Calculated properties

Q: What does r2SCAN+SOC give for tetragonal AlInAg2Cu2Zr2 (P-4m2)?
A: The density of states within about 0.2 eV of the Fermi level is 0.336 states/eV per atom.

Q: What does optB86b-vdW give for trigonal Y3SbTe2 (P-3m1) (on the lattice of In3SbTe2)?
A: The density of states within about 0.2 eV of the Fermi level is 0.511 states/eV per atom.